Simulation summary

r2SCAN+rVV10 gives a surface Ga atom (bonded to 5 O, and to N of the adsorbate; 1.7 Å below the adsorbate-free surface's top heavy atom) beside the adsorbed product of the step O-H* + Zr(NMe2)4 → O-Zr(NMe2)3* + HNMe2 on hydroxyl-terminated beta-Ga$_2$O$_3$ (010) surface carrying 5.8 OH/nm² at terminal sites and 5.8 OH/nm² at bridging sites (coverage 0.73 per nm²) (remark: the product may have lower forms) a smallest bond length d(Ga–O) of 1.92 Å, a longest Ga-O bond distance of 2.13 Å and a distance from surface Ga to the bonded N atom of the adsorbate of 2.04 Å.